Computed values

Task: estimate the GGA-PBEsol result for Cu2Sn2Ca3As4 in No. 164.
Answer: elastic stiffness constant C33 67.72 GPa, elastic stiffness constant C44 22.68 GPa, Poisson's ratio ν_H in the Hill approximation 0.251, longitudinal sound velocity v_l (polycrystalline) 4.202 km s⁻¹, transverse acoustic velocity v_T in polycrystalline form 2.422 km s⁻¹ and θ_D from elastic constants 282.5 K